Calculated properties

In-Cu-Au-Sn compound In$_{2}$CuAu$_{3}$Sn$_{3}$ (P3m1), (11$\bar{2}$0)-oriented surface, film thickness 9.2 Å by r2SCAN meta-GGA (remark: doubtful) -> density of states within about 0.2 eV of the Fermi energy 0.310 states/eV per atom
PdNiSn2 (P-3m1), (10-10) surface, 10.4 Å film by DFT (PBEsol) (remark: doubtful) -> density of states within about 0.2 eV of the Fermi energy 0.501 states/eV per atom